Within r2SCAN+D3(BJ), Hg at the In position in InSeS (space group P21/c) (1 in 8) is found to have a substitutional energy of 2.18 eV.

Ru4Ir4Ni (space group I4/mmm) was studied in r2SCAN, where its formation enthalpy equals 0.00 eV atom⁻¹.

AgCoF4 (space group Cmmm) was studied in PBEsol (remark: not the ground state), where its formation enthalpy equals -1.45 eV atom⁻¹.

The (110) surface of WPt2Ni2 (space group C2/m) (9.5 Å film) was studied in optB88-vdW, where its electron work function equals 5.00 eV.

N at the C position (next to 6 Hf) in Hf2Ti3Al2C3 (space group R3m) (1 in 12) was studied in r2SCAN, where its electronic DOS in a window of about ±0.4 eV centered on the Fermi energy equals 0.308 states/eV per atom.

Within PBEsol, the (010) surface of SrO2 (space group C2/c) (7.6 Å film) is found to have a VBM depth below vacuum of 3.73 eV.

A neutral Sn-on-Ge antisite (next to 4 Si) in Si3Ge2Sn (space group Pmm2) (24-atom cell) was studied in r2SCAN, where its mean outward NN displacement Δr around the defect equals 0.126 Å and its maximum host-atom displacement equals 0.138 Å.

Within r2SCAN, Ga7Al7O12F2 (space group P-1) (close pair) (remark: doubtful) is found to have a pair association energy (negative favors association) of -0.118 eV.

Within LDA, NiAs-type CoS is found to have an electronic DOS in a window of about ±0.2 eV centered on the Fermi energy of 0.844 states/eV per atom and a mean Fermi velocity ⟨vF⟩ of 3.170 10⁵ m/s.

A neutral As vacancy in Al4P3As (space group Amm2) (32-atom cell) was studied in HSE06 (remark: doubtful), where its computed energy separation between the highest filled and lowest empty states equals 0.354 eV.

A neutral Bi interstitial in CsRbCa2Bi2 (space group P4mm) (24-atom cell, from the pure elements) was studied in r2SCAN, where its ΔEf equals 1.14 eV.

Within rVV10, Cl at the Se position (site 4 of 5) in Ga7AlTe3Se5 (space group P3m1) (6.67% Cl) (remark: doubtful) is found to have a M_tot per cell of 0.213 Bohr magnetons and a maximum site-projected spin moment of 0.016 Bohr magnetons.